DFT results

Within r2SCAN, CaPt5 [P6/mmm, no. 191] is found to have a density of states within about 0.2 eV of the Fermi level of 0.537 states/eV per atom.